formula & space group & theory & bulk modulus B [GPa] \\
\hline
LiGaSSe & I212121 & GGA-PBEsol & 42 \\
Ti2TeSe5 & Pm & rVV10 & 31 \\
Ba2Y2Zn3Ag5 & P1 & GGA-PBEsol & 47 \\
TaW3Ni2 & Fmm2 & EAM (force field) & 260 \\
TaNb2Sn3Se6 & P-62m & MACE-MPA-0 (machine-learned potential) & 62 \\
YVSe4 & I41/amd & GGA-PBEsol & 51 \\
Mg2LuAg & F-43m & GGA-PBEsol & 59 \\
TiSi4C5 & I-4m2 & GGA-PBEsol & 208 \\